Calculated properties

Formula & Symmetry & Functional & Remark & Magnetic moment per atom [μ_B/atom] \\
\hline
Cs2CaH2F2 & I4/mmm & r2SCAN+rVV10 & - & 0.00 \\
Cu4TiTe4 & #215 & r2SCANh & - & 0.00 \\
Th2Ta2C3 & #12 & PBEsol & - & 0.00 \\
Ag3Ru2Sb(SO4)6 & C2 & r2SCAN+U & - & 0.00 \\
NaLaBiScO6 & #7 & r2SCAN & - & 0.00 \\
Na5ErMo4O16 & #88 & r2SCAN & 4f moments left out & 0.00 \\
Tb6Zr6N11 & #12 & r2SCAN & 4f moments left out & 0.00 \\
ZnH2 & I-42d & r2SCAN & - & 0.00 \\
NaAgSi2O3Se2 & #3 & r2SCAN & - & 0.00 \\
Co2MnN3 & Imm2 & r2SCAN & - & 0.00 \\
Nb2Mo4PdHg5C4 & #166 & r2SCAN & - & 0.00 \\
Sc2CI2 & P-3m1 & r2SCAN+D4 & - & 0.00 \\